* Hf5Ti2C7 (P-1), Zr(Hf) (site 3 of 3), 1 in 10: r²SCAN+D3(BJ) density of states within about 0.4 eV of the Fermi level 0.136 states/eV per atom
* FeZn13 (C2/m): HSE density of states within about 0.4 eV of the Fermi level 0.207 states/eV per atom
* CaSc2Pt3 (P4/mmm), Ag substituting for Pt (14-fold site), 1 in 12: WC density of states within about 0.4 eV of the Fermi level 0.534 states/eV per atom
* fcc Fe (Fm-3m), Ag substituting for Fe, 1 in 27: r²SCAN density of states within about 0.4 eV of the Fermi level 0.866 states/eV per atom, spin polarisation near the Fermi level -68.48 %, net spin moment of the cell 73.97 μB, largest spin moment on one atom 2.959 μB
* Y5Ni2Bi (Fmmm), neutral Ni-on-Y antisite (14-fold site), 32-atom cell: HSE density of states within about 0.4 eV of the Fermi level 0.742 states/eV per atom
* Sr2Rh4ZnSn3 (C222): HSE density of states within about 0.4 eV of the Fermi level 0.355 states/eV per atom
* Ta3W4Cr (P4/mmm), Mn substituting for Cr, 1 in 4: rSCAN density of states within about 0.4 eV of the Fermi level 0.531 states/eV per atom
* MnPd5 (Amm2): r²SCAN density of states within about 0.4 eV of the Fermi level 1.122 states/eV per atom, largest spin moment on one atom 4.143 μB